DFT results

Formula & Symmetry & Case & Method & Remark & Energy of formation [eV] \\
\hline
monoclinic CdCaSi2O6 & C2/c & neutral Cd(Ca), 40-atom cell, from the pure elements & PBEsol & - & 4.60 \\
tetragonal ReWO6 & P4/mmm & neutral Va(Re), 32-atom cell, from the pure elements & PET-OMAD-S (machine-learned potential) & - & 12.73 \\
monoclinic NbTaK2O6 & Pm & neutral Va(O) (site 4 of 5), 30-atom cell, from the pure elements & BLYP & doubtful: it includes the strain energy of another functional's geometry & 5.33 \\
TaVN2 & P3 & neutral V vacancy (site 2 of 3), 36-atom cell, from the pure elements & MACE-MPA-0 (machine-learned potential) & - & 2.74 \\
rhombohedral NbTaCN & R3m & neutral Va(Nb), 28-atom cell, from the pure elements & PET-OMat-S (machine-learned potential) & - & 2.04 \\
AgCuAu3Sn3 & Pm & neutral Au vacancy (site 3 of 3), 32-atom cell, from the pure elements & PBEsol & doubtful: it includes the strain energy of another functional's geometry & 1.01 \\
CoPt2NiSi4 & Pm & neutral Si vacancy (site 2 of 4), 32-atom cell, from the pure elements & AM05 & doubtful: it includes the strain energy of another functional's geometry & 2.94 \\
phenacite-type Ge3N4 & - & neutral Va(N) (site 1 of 2), 28-atom cell, N-rich & r2SCAN & doubtful: it includes the strain energy of another functional's geometry & 3.20 \\
monoclinic Se5S & C2 & neutral Va(Se) (site 3 of 3), 36-atom cell, Se-rich & PBE+D3(BJ) & - & 1.31 \\
LiAg3 & P63/mmc & neutral Ag vacancy, 24-atom cell, Ag-rich & PBEsol & - & 0.94 \\
orthorhombic AlNaSi & Cmme & neutral Na(i), under -1% of biaxial strain in the (110) plane, 24-atom cell, from the pure elements & revTPSS & doubtful: it includes the strain energy of another functional's geometry & 1.14 \\
α-PbO & P4/nmm & neutral Pb vacancy, 32-atom cell, Pb-rich & PBE & doubtful: it includes the strain energy of another functional's geometry & 3.93 \\